ferroelectric orthorhombic hafnium oxide, oxygen interstitial paired with silicon on the hafnium site (O_{i}–Si_{Hf}), charge -1, spin 1/2, about C1 symmetry, nucleus: O with 1 Si at 1.76 Å, 1 O at 1.98 Å and 2 Hf at 2.13 to 2.26 Å, part of the defect and with the most spin / PBEsol on HSE06 geometries (remark: this charge is never the stable one; the electron may be partly the host's own) / ¹⁷O isotropic hyperfine coupling constant -45.9 MHz / ¹⁷O dipolar hyperfine coupling T (A∥ = a_iso + 2T) -73.1 MHz / spin-up minus spin-down electron count in the atom's Voronoi cell 0.441 electrons